According to derived from AMSET without the carriers' screening of phonons (r²SCAN's bands fitted to HSE06's, with spin-orbit coupling), and from the phonons' Boltzmann equation (r²SCAN), tetragonal HgAs2 in #92 (temperature: 300) has a ZT_max (n-type, T = 600 K, κph scaled from 300 K) of 1.42. According to r2SCAN, hexagonal Th2YN in #194 has a ρ_calc of 8.85 g/cc, an energy above the convex hull of competing phases of 314 meV/atom, a cohesive energy per atom of 5.86 eV atom⁻¹ and a DOS at the Fermi level of 0.69 per eV per atom. At the r2SCAN level, BaSrSn in Pnma (temperature: 300) shows a lattice contribution to the c-axis thermal conductivity at 300 K from Boltzmann transport theory at the r2SCAN level of 1.11 W/mK. According to r2SCAN, monoclinic Ga2O3 has an electronic part of the relative permittivity at the r²SCAN level of 3.77. As measured, it has an electronic permittivity of 3.72 (square of refractive index).